Calculated properties

## F⁻ + ZrF₃(CO)⁺ ion-pair channel of gas-phase ZrF₄(CO) under electron impact
B2GP-PLYP-D3(BJ)//ωB97X-D3(BJ) results
remark: not checked against measurements
thermodynamic threshold (T = 0 K): 10.25 eV

## diamond cubic Si in Fd-3m, S on Si's site next to Sn on Si's site, net spin 0 μB at charge +2 and 1 μB at charge +1
DFT-r2SCAN results
remark: such values missed their lab check
Franck–Condon energy E_FC in final charge state +2, from the ground-state geometry of initial charge state +1: 0.03 eV
S (q = +2, from the q = +1 geometry): 1.3
energy of the effective phonon mode at charge +2, 1D configuration coordinate for the +2/+1 transition: 25 meV
Franck–Condon energy E_FC in final charge state +1, from the ground-state geometry of initial charge state +2: 0.03 eV
S (q = +1, from the q = +2 geometry): 1.3
energy of the effective phonon mode at charge +1, 1D configuration coordinate for the +2/+1 transition: 23 meV

## aqueous conversion of [Cu(OH)(H2O)5]⁺ (octahedral, doublet) to [Cu(OH)(H2O)3]⁺ (square planar, doublet), balanced by liquid water
r²SCAN-D4/SMD//B3LYP-D4 with no outer waters results
remark: not checked against measurements
standard Gibbs energy change (ΔG°, 25 °C): 15.1 kJ/mol

## fluorinated bixbyite In₂O₃(111) with 3.4 μ-F per nm², after each of 2.3 O per nm² was exchanged for 2 F, reaction O(surface) + 2 HF(g) → 2 F(surface) + H2O(g), 1.78 nm² cell
RPBE//r²SCAN+rVV10 results
remark: not checked against measurements; a rebuilt layer, which a real surface needn't reach
ΔE_r averaged over coverage from 0 to this value: -0.85 eV
mean reaction energy between 1.7 nm⁻² and this coverage: -0.89 eV

## amorphous fluorinated silicon oxide (SiOF) with 7 at.% fluorine (simulation cell Si₃₆F₈O₆₈), reaction Si-F + H2O → Si-OH + HF of one molecule with one Si-F bond, at one 1.58 Å bond picked for a low transition state, with the attacked Si bonded to 1 F and 3 O, and the leaving F to 1 Si
r²SCAN+rVV10 results
remark: barely checked against measurements; the glass is a bond-switching model; probably about 0.2 eV too low, to judge by coupled cluster on molecules
energy of the activated complex relative to the free gas and the bare glass: 0.62 eV
energy barrier relative to the most stable pre-reaction complex at the bond: 0.38 eV

## O-vacancy defect in an a-Ga-Zn-O film composition of Ga:Zn = 5:1 (atomic)
DD-PBE0 results
remark: a learned potential made the glass; not checked against measurements
inter-sample standard deviation of the +2/0 thermodynamic charge transition level, between the lowest-energy sites of each charge state: 0.15 eV

## InGaZnO₄ (amorphous, quench rate = 270 K/ps), O atom (bonded to 1 In and 2 Ga; 3.05 Å from the defect) at an O vacancy holding one H (charge +1; as H on metal; the missing O was bonded to 1 In, 1 Ga and 2 Zn; nearest metals Zn at 1.6 Å, In at 2.2 Å, Zn at 2.6 Å, Ga at 3.1 Å and In at 3.4 Å)
LAK on r²SCAN geometries results
remark: such values missed their lab check; a learned potential made the glass; includes a lasting rearrangement of the glass
¹⁷O QCC (C_Q): 4.63 MHz

## c-Ge (Fd-3m) at a substitutional Te doping level of 8.1×10²⁰ cm⁻³ (atomic fraction 1.85%), periodic array of neutral dopants, at the undoped r2SCAN lattice, no spin-orbit coupling, conduction band edge taken at L
HSE06 on r²SCAN geometries results
remark: this method missed its lab check; the band edge that is followed isn't the host's outermost in this method
calculated bandgap shift upon doping, measured between the host-like band edges: -0.134 eV

## H₃O⁺-assisted cleavage of the Si-O bond in the HSQ model cluster SiH(OH)₂-OSiH₃ by aqueous HF, 3 further explicit waters, etchant at 1 mol/L, its parts already together, associative path
PBE0-D3(BJ)/SMD//B3LYP-D4 results
remark: this method missed its lab check
Gibbs energy of activation at 25 °C taken as the largest increase from the reactants or any preceding minimum: 62.4 kJ/mol
common logarithm of the transition-state theory (TST) rate per bond per second with 1 molar pre-associated etchant at 25 °C: 1.9

## interstitial oxygen in amorphous indium gallium zinc oxide (In:Ga:Zn = 10:1:1), at a site where it rests at charge 0 as a peroxide ion, with O bonded to In at 2.12 Å, Ga at 2.15 Å, and O bonded to In at 2.17 Å, In at 2.18 Å, Fermi level at the conduction band minimum, against ½O2
DFT-r2SCAN results
remark: a learned potential made the glass; not checked against measurements, and a related check on crystals missed; one site in one model
formation energy of the defect in the 0 charge state: 0.68 eV
formation energy of the defect in the -2 charge state: -0.40 eV

## Zn–Tl pair (neutral atoms, isolated), lowest electronic state found, relative to the separate atoms
scalar-relativistic PBE0 results
remark: not checked against measurements
interatomic potential at 0.8 Å: 517.9 eV
interatomic potential at 0.9 Å: 321.9 eV
interatomic potential at 1 Å: 205.1 eV

## monoclinic HfO2 in P21/c, Au on Hf's site, net spin 1 μB at charge 0 and 0 μB at charge -1
DD-r²SCAN results
remark: one charge is never the lowest (negative U); the host also self-traps holes; from an extrapolated curve; such barriers missed their lab check, and real ones can be far lower
height of the crossing point above the initial-state minimum in the configuration coordinate diagram, hole capture at q = -1: 0.03 eV

## gaseous ZrMeCl, name: chloro(methyl)zirconium
ωB97M-V//ωB97X-D3(BJ) results
remark: not checked against measurements; a ground state's spin is unsure; not a one-electron transition, so may not be a spectrum's first strong band
IE_v: 6.83 eV

## lone molybdenum adatom on a pseudomorphic Co monolayer film on Cu(100)
transition-state theory on PBEsol results
remark: not checked against measurements; the adatom is metastable, as it's lower once it enters or rearranges the surface; the added element's arrangement is assumed; the prefactor is assumed, and may be tenfold off
Γ_ex per path for adatom exchange with a surface atom at 25 °C: 8100 s⁻¹
Γ_ex per path for adatom exchange with a surface atom at 100 °C: 390000 s⁻¹
Γ_ex per path for adatom exchange with a surface atom at 250 °C: 3.3e+07 s⁻¹
Γ_ex per path for adatom exchange with a surface atom at 400 °C: 3.8e+08 s⁻¹

## Bi adatom on freestanding h-BN (monolayer) with a four-atom pore, made by removing one N and its three neighbours, with each of the 6 rim atoms capped by a single H
HSE06+rVV10 on r²SCAN+rVV10 geometries results
remark: the same calculation in r2SCAN+rVV10 missed its lab check
−ΔE_ads at the most stable site, relative to the free atom: 0.24 eV
energy of the transition state for crossing the sheet, with the free atom as zero: 2.42 eV
most favorable site energy, adatom on the perfect sheet as reference: -0.06 eV
ΔE_TS for passing through the sheet (ref. adatom on pristine sheet): 2.60 eV

## bare cubic TaN(100), distorted, reaction H2 → H* + H* (with one H going to the surface's N), 1.54 nm² cell, gas at 10 Pa
transition-state theory on optB88-vdW//r²SCAN+rVV10 results
remark: r2SCAN+rVV10 missed its lab check on barriers; a structure isn't fully relaxed; its electronic state is in doubt; the ideal slab's distortion is peculiar to this cell; with estimated vibrations
log10 of the first-order rate constant for reaction of the adsorbed species, in s⁻¹, at 250 °C: 6.8